[r2SCAN+rVV10 with HSE06 band edges] bismuthinite (Bi2S3) [Pnma], Bi on S's site, site 4c at 0.21 0.25 0.31 (remark: further charges may be stable): E_ZPL (hole capture, initial charge -1) = 1.19 eV, E_rel (h⁺ capture at q = -1) = 0.33 eV, mean energy of the phonons coupled to hole capture by a centre of charge -1 = 18 meV, lower bound on the Huang–Rhys factor S for hole capture in charge state -1 = 18.5, classical NMP hole-capture barrier (initial charge state -1) = 0.57 eV, peak emission energy Eem for hole capture at charge -1 (if radiative) = 0.86 eV
[r2SCAN with HSE06 band edges] devitrite (Ca₃Na₂Si₆O₁₆), Al_{Si}, site 2i at 0.11 0.9 0.86 (remark: further charges may be stable): ZPL position for electron capture by a center of charge 0 = 4.06 eV, relaxation energy for electron capture in charge state 0 = 1.50 eV, mean phonon energy of the q → q − 1 electron-capture transition with q = 0 = 61 meV, lower limit of the Huang-Rhys parameter for electron capture at q = 0 = 24.7, classical barrier for electron capture by multiphonon emission at a center of charge 0 = 1.09 eV, vertical emission energy for radiative electron capture by the 0 state = 2.56 eV
[r2SCAN with HSE06 band edges] rubidium tungstate [C2/m], Co_{W}: E_ZPL (hole capture, initial charge -2) = 4.79 eV, E_rel (h⁺ capture at q = -2) = 1.10 eV, mean energy of the phonons coupled to hole capture by a centre of charge -2 = 59 meV, lower bound on the Huang–Rhys factor S for hole capture in charge state -2 = 18.5, classical NMP hole-capture barrier (initial charge state -2) = 3.12 eV, peak emission energy Eem for hole capture at charge -2 (if radiative) = 3.70 eV
[r2SCAN with HSE06 band edges] TlVO₉S₂ [P2₁2₁2₁], Cr_{V} (remark: further charges may be stable): ZPL position for electron capture by a center of charge +1 = 2.27 eV, relaxation energy for electron capture in charge state +1 = 0.79 eV, mean phonon energy of the q → q − 1 electron-capture transition with q = +1 = 89 meV, classical barrier for electron capture by multiphonon emission at a center of charge +1 = 0.69 eV, vertical emission energy for radiative electron capture by the +1 state = 1.48 eV, emission FWHM at 300 K for electron capture in charge state +1 = 0.65 eV